Formula, Case, Method, Remark, Isotropic HFCC of ²⁹Si [MHz], Anisotropic part b of the silicon-29 hyperfine interaction (where A∥ = a + 2b) [MHz]
diamond cubic Si, "B-Si pair (B_Si–Si_i), charge 0, spin 1/2, about Cs symmetry, nucleus: Si with 1 B at 1.98 Å and 3 Si at 2.36 to 2.53 Å, part of the defect, 1.98 Å from the atom with the most spin", r2SCAN on HSE06 geometries, this charge is never the stable one; the isotropic part lacks core polarization, -32.4, -10.8